First-principles data

* Zr6PtSb2 (P-62m, #189), +3.6% (11-20) biaxial strain: r2SCAN computed band gap 0.00 eV
* BaSi2 (P6/mmm, #191), biaxially strained by -3% in the (11-20) plane, cell otherwise fixed: HSE06 lowest optical phonon at the zone centre (negative if imaginary) -105.5 cm⁻¹
* Br4ICl3 (Imm2, #44): LDA (remark: doubtful) hole mass (harmonic mean over directions) 1.401 m_e
* BaSiN2 (I-42d, #122), +1.6% (110) biaxial strain: PBEsol energy relative to the unstrained cell 3.118 meV/atom, mean in-plane stress, positive in tension 2.165 GPa
* Ag2InSnSb2 (R3m, #160): r2SCAN density of states within about 0.2 eV of the Fermi level 0.383 states/eV per atom
* GeSi3 (P3m1, #156), external pressure of 8 GPa: B1WC computed smallest direct gap 1.717 eV
* IrF3 (R-3c, #167): PET-OMAD-S (machine-learned potential) bulk modulus 61 GPa
* Ni9InSb2 (P-3m1, #164): PBEsol+SOC density of states within about 0.4 eV of the Fermi level 0.678 states/eV per atom
* Zr2AgCu (P4mm): PET-OMat-S (machine-learned potential) volume 18.9 Å³/atom
* Sc3GaAl2N6 (P-3m1, #164): PBEsol long-wavelength refractive index (mean over directions) 2.889
* PtTe5 (Cmmm, #65): r2SCAN (remark: doubtful: it includes the strain energy of another functional's geometry) energy of formation -0.14 eV/atom
* ZrRuTe (F-43m): PET-OMat-S (machine-learned potential) longitudinal speed of sound in a polycrystal 4.991 km/s, transverse speed of sound in a polycrystal 2.849 km/s, elastic Debye temperature 341.6 K